Simulation summary

At the DFT-r2SCAN level, an In atom (bonded to 5 O; 3.52 Å from the defect) at an O vacancy holding two H (charge 0; as two H on metals; the missing O was bonded to 1 In, 1 Ga and 2 Zn; nearest metals Ga at 1.8 Å, Zn at 2.0 Å, In at 2.2 Å, Zn at 2.3 Å and In at 3.6 Å) in amorphous InGaZnO4 generated with a cooling rate of 270 K/ps (remark: not checked against measurements; a learned potential made the glass; with the core hole its sign may differ) shows an initial-state In 1s binding-energy shift (relative to its element's mean in the defect-free film) of 0.34 eV and an initial-state In 1s binding-energy shift (relative to the same atom without the defect) of 0.01 eV.